Calculated properties

Calculations on the reaction O-H* + TiCl4 → O-TiCl3* + HCl at a full inhibitor layer of acetylacetone (enol) (bound by Hacac + OH* → C5H7O2* + H2O; 2.0 per nm²), less one molecule per cell, on amorphous TiO2 with 4.1 OH per 100 Å² of surface (simulation cell cross-section 1.46 nm²) with r2SCAN+rVV10 (remark: one patch of a glass that a learned potential made) yield a r‡(H–Cl) for the reacting atoms of 1.49 Å, a r‡(Ti–O) for the reacting atoms of 1.81 Å, a shortest of the 3 reacting O–H distances at the transition state of 0.99 Å, a longest reacting O–H distance at the TS (of 3) of 1.75 Å and a r‡(Ti–Cl) for the reacting atoms of 2.83 Å. With r2SCAN+rVV10, we obtain for the reaction O-H* + MoO2Cl2 → O-MoO2Cl* + HCl at a full inhibitor layer of butylphosphonic acid (bound by BuPO3H2 → PC4H10O3* + H*; 2.8 per nm²), less one molecule per cell, on wurtzite CoO(0001) with 5.7 bridging OH per nm² (a model of native cobalt oxide) (simulation cell cross-section 1.40 nm²) a r‡(H–Cl) for the reacting atoms of 1.52 Å, a r‡(Mo–O) for the reacting atoms of 1.88 Å, a r‡(O–H) for the reacting atoms of 1.25 Å and a r‡(Mo–Cl) for the reacting atoms of 3.19 Å. Calculations on the reaction [C6H5O3P]H* + MoO2Cl2 → [C6H5O3P]MoO2Cl* + HCl at a full inhibitor layer of phenylphosphonic acid (bound by PhPO3H2 + OH* → PC6H6O3* + H2O; 3.4 per nm²) on amorphous SiO2 with 4.1 OH per 100 Å² of surface (simulation cell cross-section 1.45 nm²) with r2SCAN+rVV10 (remark: one patch of a glass that a learned potential made; the slab has a lower form) yield a r‡(H–Cl) for the reacting atoms of 3.74 Å, a r‡(Mo–O) for the reacting atoms of 3.14 Å, a r‡(O–H) for the reacting atoms of 1.02 Å and a r‡(Mo–Cl) for the reacting atoms of 2.36 Å. Calculations on the reaction O-H* + MoO2Cl2 → O-MoO2Cl* + HCl at a full inhibitor layer of octylphosphonic acid (bound by OctPO3H2 → OctPO3H2*; 4.5 per nm²) on amorphous Al2O3 with 7.2 OH per 100 Å² of surface (simulation cell cross-section 1.11 nm²) with r2SCAN+rVV10 (remark: an unconfirmed saddle; one patch of a glass that a learned potential made; the reference layer relaxed to a lower form; the slab has a lower form) yield a r‡(H–Cl) for the reacting atoms of 1.42 Å, a r‡(Mo–O) for the reacting atoms of 2.25 Å, a r‡(O–H) for the reacting atoms of 1.43 Å and a r‡(Mo–Cl) for the reacting atoms of 3.14 Å.